DFT (PBE) run on Hf1 Mo1 O8 Ti1 W1 in Pmmm (remark: doubtful: the average over energy may be far from the value at the Fermi level itself, and can even change the other way) finished: DOS within ~0.4 eV of E_F = 0.481 states/eV per atom
PET-MAD-S 1.6 (machine-learned potential) run on N6 Nb5 Zr1 in R32, under biaxial strain of +4.5% in the (10-10) plane, other dimensions fixed finished: strain energy = 82.24 meV per atom, average of the two in-plane principal stresses (tension taken as positive) = 26.12 GPa
HSE06 hybrid DFT run on ZrCl4 (zirconium(IV) chloride) in P2/c, under 3 GPa pressure finished: calculated energy band gap = 4.43 eV
DFT-LDA run on hcp copper, +1% biaxial strain parallel to (0001) finished: DOS within ~0.2 eV of E_F = 0.313 states/eV per atom, mean magnitude of the group velocity on the Fermi surface = 10.15 10⁵ m/s, strain energy = 2.356 meV per atom, average of the two in-plane principal stresses (tension taken as positive) = 3.280 GPa
DFT (PBE) run on W2MoReSe8 in P3m1, at 6 GPa finished: total magnetic moment per atom = 0.00 Bohr magnetons per atom
PBE+U run on Bi1 Fe2 O6 Sc1 in R3 finished: maximum local spin moment = 4.230 μB
DFT (PBEsol) run on Ga1 N3 Y2 in P3m1 (remark: doubtful) finished: mean high-frequency relative permittivity = 7.275, directionally averaged long-wavelength refractive index = 2.697
MACE-MPA-0 (machine-learned potential) run on As1 Ga6 Sb5 in P3m1 (remark: without LO-TO splitting) finished: highest optical phonon frequency at Γ = 227 cm^-1